Calculated properties

When PbFCl-type zirconium oxysulfide is calculated with r2SCAN meta-GGA, the density is 5.60 g/cm^3, the signed distance to the hull of all other phases (positive above) is 29 meV atom⁻¹ and the cohesive energy (E_coh) is 6.60 eV/atom. In experiments on ZrOS (phase not stated), the density is 4.87 g/cm³.

When tetragonal HfTa₂Sb in P4₂/mmc is calculated with r2SCAN meta-GGA, the density is 14.35 g/cm^3, the signed distance to the hull of all other phases (positive above) is 165 meV atom⁻¹, the cohesive energy (E_coh) is 6.35 eV/atom and the electronic DOS g(EF) is 0.96 per eV per atom.